Formula  Functional  Remark  Result
hexagonal Cr2AlC(0001) on top of InSe(0001) [P63/mmc]  r2SCAN+rVV10 with HSE06 band edges  this method failed a lab check: a barrier's change between two metals on one substrate  electron barrier 0.77 eV; hole barrier 0.35 eV
tetragonal CuPN2(101) with a tetragonal TaNi2(001) overlayer  r2SCAN+rVV10  -  shortest distance across 1.99 Å; interface dipole 0.32 eV
SnSe/BiOI van der Waals heterostructure  r2SCAN+rVV10 with HSE06 band edges  unreliable, as it has next to no gap; this method failed a lab check: barrier for holes  hole barrier from the lower sheet into the upper -2.111 eV
Cd0.8125Mg0.1875Se/GaSb on GaSb(110)  HSE06 + spin-orbit coupling  this method failed a lab check: barrier for electrons  electron barrier from the first layer into the second 0.514 eV